Calculated properties

When FePtSbO6 (P-31c) is calculated with r2SCAN+U, the volume is 11 Å^3/atom.
When PdSiSeS2 (C2/m) (at 300 K) is calculated with r2SCAN+rVV10, the median free path ℓ of the phonons that carry heat is 55 nm, the median group velocity of heat-carrying phonons is 2.6 km/s and the median lifetime of heat-carrying phonons is 18 ps.
When negative charge carriers (e⁻) in Y6SeO12 (R-3) is calculated with HSE06 + spin-orbit coupling, the thermoelectric power at 900 K and a carrier density of 1e+18 cm⁻³ is -642 μV K⁻¹, the thermoelectric power at 900 K and a carrier density of 1e+19 cm⁻³ is -444 μV K⁻¹, the thermoelectric power at 900 K and a carrier density of 1e+20 cm⁻³ is -252 μV K⁻¹ and the thermoelectric power at 900 K and a carrier density of 1e+21 cm⁻³ is -92 μV K⁻¹.
We ran r²SCAN on CsAuSe3 (C2/c) and found that its root mean square displacement (RMSD) of selenium atoms along a single axis at 0 K is 5.1 pm, its root mean square displacement (RMSD) of selenium atoms along a single axis at 300 K is 16.4 pm, its root mean square displacement (RMSD) of cesium atoms along a single axis at 0 K is 5.5 pm, its root mean square displacement (RMSD) of cesium atoms along a single axis at 300 K is 19.7 pm, its root mean square displacement (RMSD) of gold atoms along a single axis at 0 K is 4.2 pm and its root mean square displacement (RMSD) of gold atoms along a single axis at 300 K is 15.5 pm.
When Mg3Pd4Zn (I4/mmm) is calculated with r²SCAN, the intraband plasma frequency Ω_p is 6.8 eV, the rms Fermi velocity √⟨v_F²⟩ is 1.09 ×10⁶ m/s, the spin-summed density of states at the Fermi energy is 0.22 per eV per atom, the electron–phonon mass-enhancement parameter λ is 0.15, the transport electron-phonon coupling constant is 0.16 and the phonon energy at 50% of the integrated transport EPC strength λ_tr is 13 meV.
When Rb2ThMo3O12 (C2/c) is calculated with r²SCAN (remark: without LO-TO splitting), the highest optical phonon frequency at Γ is 972 cm⁻¹.
When electrons in Sr2LaTaO6 (P21/c) is calculated with HSE06 + spin-orbit coupling, the thermoelectric power at 900 K and a carrier density of 1e+18 cm⁻³ is -700 μV K⁻¹, the thermoelectric power at 900 K and a carrier density of 1e+19 cm⁻³ is -502 μV K⁻¹, the thermoelectric power at 900 K and a carrier density of 1e+20 cm⁻³ is -314 μV K⁻¹ and the thermoelectric power at 900 K and a carrier density of 1e+21 cm⁻³ is -161 μV K⁻¹.
When negative charge carriers (e⁻) in YTaO4 (yttrium orthotantalate) (P21/c) is calculated with HSE06 + spin-orbit coupling, the thermoelectric power at 600 K and a carrier density of 1e+18 cm⁻³ is -760 μV K⁻¹, the thermoelectric power at 600 K and a carrier density of 1e+19 cm⁻³ is -561 μV K⁻¹, the thermoelectric power at 600 K and a carrier density of 1e+20 cm⁻³ is -363 μV K⁻¹ and the thermoelectric power at 600 K and a carrier density of 1e+21 cm⁻³ is -170 μV K⁻¹.